Simulation summary

Compound, Space group, Case, Functional, Remark, Result
HfO2, Pca21, "Sc on Hf's site next to Ta on Hf's site, charge +1, spin 1/2, about C1 symmetry, nucleus: Hf with 7 O at 2.01 to 2.24 Å, 2.24 Å from the atom with the most spin", PBEsol on HSE06 geometries, the electron may be partly the host's own; the isotropic part lacks core polarization, isotropic ¹⁷⁷Hf hyperfine coupling a -11.7 MHz; axial ¹⁷⁷Hf hyperfine coupling b (A∥ = a + 2b) -0.35 MHz
2-atom Re cluster on α-cristobalite SiO2(101) with 4.9 F per 100 Å², -, "lowest-energy structure found, unreacted with the surface", r2SCAN+rVV10, this method missed its lab check; may include a change of the surface itself; rests on an intact structure that is metastable against reacting with the surface, binding energy per atom against isolated adatoms (positive if bound) 1.67 eV; energy to detach one atom as an isolated adatom 3.34 eV; energy per atom relative to the bulk metal 6.11 eV; binding energy per atom against free atoms (positive if bound) 1.85 eV